Simulation summary

We ran GGA-PBEsol on Fe13Ge3 (space group Pm-3m) and found that its lattice parameter along the a axis is 5.627 Å. In experiments on it, a = 5.763 Å. When orthorhombic MoRh11Ti4 (space group Ama2, No. 40) (far pair) is calculated with GGA-PBEsol, the D(E) averaged from about 0.4 eV below to about 0.4 eV above EF is 0.851 states/eV per atom and the pair association energy (negative favors association) is 0.171 eV. We ran GGA-PBEsol on the (110) B2 CaHg surface (13.1 Å film) and found that its D(E) averaged from about 0.2 eV below to about 0.2 eV above EF is 0.582 states/eV per atom. When the (110) tetragonal Nb5S2 surface (space group I4/mmm, No. 139) (9.5 Å film) is calculated with r2SCAN+rVV10, the E_vac − EF is 4.1 eV.